Formula; Case; Theory; Remark; Energy of solution of germanium from rutile GeO2, forming monoclinic HfO2 [eV per Ge]
free-standing (101) slab of tetragonal (P42/nmc) Hf0.5Zr0.5O2 with 6 cation layers; indexed on a 3.6 × 3.6 × 5.2 Å cell, Hf and Zr in alternate planes, with 2 H2O taken up on each face, doped with 1 Ge for Hf per 45 Å² cell, dopants in the second cation layer at the face with the higher vacuum level before doping; r2SCAN+rVV10; not checked against measurements; -0.022